Calculated properties

| Formula | Space group | System | Method | Remark | Principal ¹⁷O hyperfine value (smallest in size) [MHz] | Principal ¹⁷O hyperfine value (middle in size) [MHz] | Principal ¹⁷O hyperfine value (largest in size) [MHz] | Core-polarization part of the isotropic ¹⁷O hyperfine coupling [MHz] |
|---|---|---|---|---|---|---|---|---|
| quartz (silica) | P3<sub>2</sub>21 | O vacancy complexed with a C atom occupying a Si lattice site, charge +1, spin 1/2, about C1 symmetry, nucleus: O with 2 Si at 1.62 Å, 1.62 Å from the atom with the most spin, the higher in isotropic coupling's size of 2 such | HSE06 hybrid DFT | this charge is never the stable one | -85.4 | -86.5 | -111 | 4.71 |
| monoclinic hafnium oxide | - | H at an interstitial site, charge 0, spin 1/2, about C1 symmetry, nucleus: O with 3 Hf at 2.04 to 2.14 Å and 1 H at 2.20 Å, 2.2 Å from the atom with the most spin | HSE06 hybrid DFT | this charge is never the stable one | -8.73 | -8.84 | -41.3 | 8.74 |